Calculated properties

With r²SCAN, we obtain for Fe$_3$Sn (Pm-3m) a bulk modulus of 141 GPa.